{"formula": "Li3As", "sg": "P63/mmc", "case": "(0001) surface, 7.8 Å film", "xc": "GW (G₀W₀@r2SCAN)", "calculated direct band gap [eV]": 2.613}